r²SCAN+rVV10 gives a SnGeSeTe monolayer of the SnS structure type whose top side carries Ge and Se and whose bottom side carries Sn and Te (uniform ferroelectric switching at fixed lattice constants, s = path length over every atom) (remark: not checked against measurements; the gap closes away from the polar form, so it's sensitive to the k-mesh) an energy at s = 0.17 Å relative to the initial state of 31.5 meV per 4-atom cell, an energy at s = 0.31 Å relative to the initial state of 110.5 meV per 4-atom cell, an energy at s = 0.47 Å relative to the initial state of 212.4 meV per 4-atom cell, an energy at s = 0.63 Å relative to the initial state of 302.2 meV per 4-atom cell and an energy at s = 0.79 Å relative to the initial state of 340.6 meV per 4-atom cell.